Calculated properties

Crystal & Space group & Case & Theory & Result \\
\hline
AuCuIn$_2$O$_2$Se$_2$ & P$\bar{4}$m2, #115 & lattice parameters set to AuCuBi$_2$O$_2$Se$_2$ values & HSE06 & theoretical E$_{gap}$ 0.00 eV \\
ordered Rb$_{0.5}$K$_{0.5}$PbSb & P3m1, #156 & - & HSE06 & heat of formation -0.36 eV atom⁻¹ \\